Simulation summary

crystal & space group & functional & result \\
\hline
Pt$_{5}$Y$_{4}$Zn & C2/m & r2SCAN meta-GGA & distance between the nearest platinum and zinc atoms 2.63 Å; smallest platinum–platinum separation d$_{min}$ 2.82 Å; distance between the nearest yttrium and platinum atoms 2.88 Å \\
O$_{14}$P$_{4}$SnV$_{2}$ & P1 & r2SCAN+U & distance between the nearest phosphorus and oxygen atoms 1.49 Å; distance between the nearest vanadium and oxygen atoms 1.94 Å; distance between the nearest tin and oxygen atoms 2.33 Å \\
La6ZnSi2 & Immm & r2SCAN meta-GGA & smallest silicon–silicon separation d$_{min}$ 2.38 Å; distance between the nearest lanthanum and silicon atoms 3.08 Å; distance between the nearest lanthanum and zinc atoms 3.18 Å \\
BaCuSb & P-6m2 & r2SCAN+rVV10 & distance between the nearest copper and antimony atoms 2.62 Å; distance between the nearest barium and copper atoms 3.56 Å \\
Sr2PdAl7 & P-4m2 & r2SCAN meta-GGA & smallest aluminum–aluminum separation d$_{min}$ 2.59 Å; distance between the nearest palladium and aluminum atoms 2.59 Å; distance between the nearest strontium and aluminum atoms 3.35 Å \\
W2MnFe3 & P63/mmc & r2SCAN meta-GGA & smallest iron–iron separation d$_{min}$ 2.27 Å; distance between the nearest manganese and iron atoms 2.42 Å; distance between the nearest tungsten and iron atoms 2.75 Å \\
F$_{6}$GaInK$_{2}$ & R-3 & r2SCAN meta-GGA & distance between the nearest gallium and fluorine atoms 1.90 Å; distance between the nearest indium and fluorine atoms 2.64 Å; distance between the nearest potassium and fluorine atoms 2.65 Å \\
Sc4C2O & R-3m & r2SCAN meta-GGA & distance between the nearest scandium and carbon atoms 2.23 Å; distance between the nearest scandium and oxygen atoms 2.32 Å \\
BrCl$_{5}$Cs$_{6}$ & C2/m & r2SCAN+rVV10 & distance between the nearest cesium and chlorine atoms 3.42 Å; distance between the nearest cesium and bromine atoms 3.56 Å \\
CuLiS$_{2}$SeZr & Cmcm & r2SCAN meta-GGA & distance between the nearest copper and sulfur atoms 2.25 Å; distance between the nearest copper and selenium atoms 2.42 Å; distance between the nearest zirconium and sulfur atoms 2.57 Å; distance between the nearest lithium and sulfur atoms 2.82 Å \\
CoIr$_{3}$O$_{12}$Sr$_{4}$ & P-1 & r2SCAN+U & distance between the nearest iridium and oxygen atoms 1.92 Å; distance between the nearest cobalt and oxygen atoms 2.03 Å; distance between the nearest strontium and oxygen atoms 2.45 Å \\
AmCaCrO$_{4}$ & P-1 & r2SCAN+U & distance between the nearest chromium and oxygen atoms 1.93 Å; distance between the nearest americium and oxygen atoms 2.27 Å; distance between the nearest calcium and oxygen atoms 2.31 Å \\
Fe$_{3}$PdPt$_{6}$ & P2$_{1}$/m & r2SCAN meta-GGA & distance between the nearest iron and platinum atoms 2.61 Å; smallest platinum–platinum separation d$_{min}$ 2.68 Å; smallest palladium–palladium separation d$_{min}$ 2.74 Å \\
C$_{8}$H$_{10}$O$_{4}$ & P-1 & r2SCAN+rVV10 & distance between the nearest carbon and hydrogen atoms 1.09 Å; distance between the nearest carbon and oxygen atoms 1.22 Å \\
WMnAs2 & Pmn21 & r2SCAN meta-GGA & distance between the nearest manganese and arsenic atoms 2.48 Å; distance between the nearest tungsten and arsenic atoms 2.48 Å \\
Cr$_{5}$RaSe$_{8}$ & C2/m & r2SCAN meta-GGA & distance between the nearest chromium and selenium atoms 2.53 Å; distance between the nearest radium and selenium atoms 3.46 Å \\
Au$_{2}$Sc$_{2}$Zr & P4/mbm & r2SCAN meta-GGA & distance between the nearest scandium and gold atoms 2.80 Å; distance between the nearest zirconium and gold atoms 3.04 Å \\
Am$_{6}$NpO$_{12}$ & R-3 & r2SCAN meta-GGA & distance between the nearest neptunium and oxygen atoms 2.11 Å; distance between the nearest americium and oxygen atoms 2.26 Å \\
F$_{8}$In$_{2}$NaW & C2/m & r2SCAN+U & distance between the nearest tungsten and fluorine atoms 1.95 Å; distance between the nearest indium and fluorine atoms 2.21 Å; distance between the nearest sodium and fluorine atoms 2.28 Å \\
F$_{12}$Hg$_{3}$MgRb$_{2}$ & R-3m & r2SCAN meta-GGA & distance between the nearest magnesium and fluorine atoms 1.97 Å; distance between the nearest mercury and fluorine atoms 2.12 Å; distance between the nearest rubidium and fluorine atoms 3.01 Å \\
AlCr$_{2}$CsO$_{8}$ & C2/m & r2SCAN meta-GGA & distance between the nearest chromium and oxygen atoms 1.60 Å; distance between the nearest aluminum and oxygen atoms 1.89 Å; distance between the nearest cesium and oxygen atoms 3.16 Å \\
NaRb$_{3}$Se$_{8}$U$_{3}$ & C2/m & r2SCAN+rVV10 & distance between the nearest uranium and selenium atoms 2.82 Å; distance between the nearest sodium and selenium atoms 2.97 Å; distance between the nearest rubidium and selenium atoms 3.34 Å \\
BiHoRb$_{2}$S$_{4}$ & P2/m & r2SCAN+rVV10 & distance between the nearest holmium and sulfur atoms 2.75 Å; distance between the nearest bismuth and sulfur atoms 2.83 Å; distance between the nearest rubidium and sulfur atoms 3.26 Å \\
As$_{2}$Au$_{3}$Na$_{2}$Rb & R-3m & r2SCAN+rVV10 & distance between the nearest gold and arsenic atoms 2.52 Å; distance between the nearest sodium and arsenic atoms 3.05 Å; distance between the nearest rubidium and arsenic atoms 3.64 Å \\